We ran GGA-PBEsol on tetragonal Zr₄CoNi (I422) and found that its crystal density is 7.59 g/cm3, its energy relative to competing phases is 4 meV/atom and its D(E_F) is 1.08 per eV per atom. When orthorhombic ZnTcO₃ (Pca2₁) is calculated with r²SCAN, the B_0 is 217 GPa. When monoclinic ScTi(BO₃)₂ (P2₁/c) is calculated with HSE, the volume is 9.7 A^3/atom. We ran r2SCAN, Reuss's bound at 300 K on BeAl31As32 (P-43m) and found that its r2SCAN Reuss-averaged bulk modulus at 300 K is 73.8 GPa. We ran r2SCAN+rVV10 on trigonal Ge₂TeO₆(10-11) (P-31m) and found that its surface energy is 0.75 J m-2. When Li2Be4CN2 (P-3m1) is calculated with HSE06+D3, the volume is 6.5 A^3/atom. We ran r2SCAN+U on triclinic NdCr₁₉O₄₈ (P1) and found that its crystal density is 3.25 g/cm3 and its energy relative to competing phases is 11 meV/atom. We ran HSE on body-centered cubic Ag₃PO₄ and found that its theoretical bandgap is 1.77 eV. We ran rev-vdW-DF2 on monoclinic LiMoOCl₂F₃ (C2/m) and found that its magnetic moment per atom is 0.00 μ_B/atom. When trigonal SrBi₂O₆ (P-31m) is calculated with r²SCAN, the magnetic moment per atom is 0.00 μ_B/atom. We ran HSE on cubic Ag₃Pb₂Si₃P₆ (I-43m) and found that its theoretical bandgap is 0.91 eV. When Cs2Hg2ZnSiSe6 (C2/c) is calculated with r²SCAN, the magnetic moment per atom is 0.00 μ_B/atom. We ran r²SCAN on Ba2BiMgO6 (Fm-3m) and found that its crystal density is 6.90 g/cm3, its energy relative to competing phases is 69 meV/atom, its cohesive energy is 4.69 eV per atom and its D(E_F) is 0.55 per eV per atom. We ran strained cells' stresses (r2SCAN) on orthorhombic SrCuP₃ (P2₁2₁2₁) (temperature: 600, bands: hse06, carriers: holes, doping: 19) and found that its AMSET input longitudinal modulus is 122 GPa. When monoclinic LaSmTa₂O₈ (P2) is calculated with HSE (remark: 4f levels left out), the theoretical minimum direct band gap is 5.87 eV and the theoretical E_g^SOC is 5.53 eV. We ran r²SCAN on rhombohedral ordered Mg₀.₅Zn₀.₅O (R-3m) and found that its volume is 9.5 A^3/atom.